DFT results

According to rev-vdW-DF2, W2SbP2 in P63/mmc has a volume per atom of 16.8 Å³ per atom.
At the DFT (PBEsol) level, Co2Pt3Ni in C2/m (-1.5% biaxial strain in the (001) plane) shows a volume per atom of 12.8 Å³ per atom.